DFT results

* Co2Ge [Pnma], -0.75% uniaxial strain along [100]: DFT-PBE longest distance from Co to its first shell of neighbours 2.757 Å, mean transverse strain 0.188 %
* trigonal Sn3SeTe2 [P-3m1, No. 164], -2.25% biaxial strain in the (0001) plane: DFT-PBEsol volume 28.8 Å³ per atom